compound  system  functional  remark  result
step HCHO* → CH₂* + O* on DMPD-precovered Ru(0001) (1.3 DMPD/nm²)  1.59 nm² cell, dmpd: 2,4-dimethylpentadienyl  optB88-vdW//rev-vdW-DF2  not checked against measurements  energy of reaction with all species adsorbed separately -0.90 eV
hydrogenated amorphous silicon carbide (a-SiC:H, 42 at.% H, Si₄₀C₄₄H₆₀ cell)  reaction Si-CH3 + HBr → Si-Br + CH4 of one molecule with one Si-CH3 bond, lowest found in a search over such bonds  r2SCAN+rVV10  this method missed its lab check on reaction energies; the glass is a bond-switching model  reaction energy (relative to the gas-phase molecule and pristine glass, by-product in the gas phase, negative if exothermic) -1.34 eV